AlGaInAs₃ (P3m1, trigonal), Si at the Al position (SiAl), doped with 25% silicon by PBEsol (remark: doubtful) -> total spin magnetic moment of the cell 0.370 Bohr magnetons, largest single-site spin moment (m_max) 0.046 Bohr magnetons
ZnHgCd₃Te₅ (Cm, monoclinic) by PET-OMAD-S+D3(BJ) (machine-learned potential) -> formation enthalpy -0.2 eV/atom
ordered GaTe₀.₂₅Se₀.₇₅ (P3m1, trigonal) by PBE+D3(BJ) -> elastic modulus C13 9.97 GPa, elastic modulus C33 37.11 GPa, elastic modulus C44 9.26 GPa
SnSiO4 (I-4), (100) surface, 5.3 Å film by PBEsol -> CBM depth below vacuum 5.2 eV
In4AlP2As3 (R3m), (11-20) surface, 8.5 Å film by r2SCAN -> ionization potential 5.4 eV
In₅IrLa (P4/mmm, tetragonal), Pt at the Ir position (PtIr), 1 in every 4 substituted by PBEsol -> electronic density of states near the Fermi level (within about 0.4 eV) 0.382 states/eV per atom
Zn₂Mg₂S₃Se (P3m1, trigonal) by PBEsol -> unit-cell parameter a 3.944 Å, lattice parameter c 12.86 Å
MoWS₂Te₂ (Cm, monoclinic), freestanding sheet, number of layers: 2 by LDA -> ionization potential 5.2 eV
ordered W₀.₅Mo₀.₅Si (P3̄m1, trigonal), (101̄0) facet, slab thickness = 10.7 Å by PW91 -> work function Φ 4.7 eV
ordered CdS₀.₅Se₀.₅ (R3̄m, rhombohedral), (112̄0) facet, slab thickness = 6.0 Å by PBE -> work function Φ 5.0 eV
BiSbTe₃ (C2/m, monoclinic), freestanding sheet, 1L nanosheet by PBE+D3(BJ) -> CBM depth below vacuum 4.2 eV
CoNiSi4 (P4/mmm) by SevenNet-l3i5 (machine-learned potential) -> cell volume per atom 13 Å^3/atom
tetragonal WO₃ (P4/ncc, tetragonal), (100) facet, slab thickness = 7.9 Å by PBE -> ionization potential 8.6 eV
CoRuSi (P6̄2m, hexagonal), Sb at the Si position (SbSi) (next to 3 Co, 6 Ru and 2 Si), 1 in every 9 substituted by PBE -> electronic density of states near the Fermi level (within about 0.4 eV) 1.069 states/eV per atom, near-E_F spin polarization -46.16 %, total spin magnetic moment of the cell 15.44 Bohr magnetons, largest single-site spin moment (m_max) 1.364 Bohr magnetons
BiScLi₂S₄ (C2/m, monoclinic), (010) facet, slab thickness = 9.5 Å by SCAN (remark: doubtful: it includes the strain energy of another functional's geometry) -> surface energy γ 0.7 J/m^2
AlGa₂In₂Sb₅ (C222₁, orthorhombic) by PBEsol+D3 -> theoretical bandgap energy 0.0 eV